[r2SCAN+D3(BJ)] Cs₃AuI₂ (space group I4/mmm) (remark: without LO-TO splitting): highest zone-center phonon frequency = 76 cm⁻¹
[DFT (PBEsol)] MgCeSn (space group I4/mmm), +2% biaxial strain in the (100) plane: lattice constant c = 16.42 Å, density = 5.821 g/cm³, mean distance to the nearest neighbour = 3.126 Å, shortest distance from Sn to its first shell of neighbours = 3.079 Å, longest distance from Sn to its first shell of neighbours = 3.267 Å, strain normal to the (100) plane = -1.512 %
[hybrid DFT (HSE06)] In₂Al₂PAs₃ (space group P-4m2), +2% biaxial strain in the (110) plane, other dimensions held: theoretical smallest direct gap = 1.338 eV, energy relative to the unstrained cell = 9.278 meV/atom, mean in-plane stress, positive in tension = 2.862 GPa
[DFT (r2SCAN)] Rb2AlH5 (space group P4/mmm), on the lattice of Cs2AlH5: lowest optical phonon at the zone centre (negative if imaginary) = 52.08 cm⁻¹, mean electronic relative permittivity = 2.686, long-wavelength refractive index (mean over directions) = 1.639, birefringence (extraordinary less ordinary index) = 0.114
[PBEsol+SOC] MgZrAuPd (space group F-43m): volume = 17.6 Å³ per atom
[DFT (r2SCAN)] Mg3HgS2Se2 (space group Pmm2): volume = 25.2 Å³ per atom
[r2SCAN+D3(BJ)] TiAs₂O₆F₂ (space group P-3m1): formation energy = -2.05 eV per atom
[hybrid DFT (HSE06)] Ca₂MnTeO₆ (space group Fm-3m) (remark: not the ground state): volume = 12.5 Å³ per atom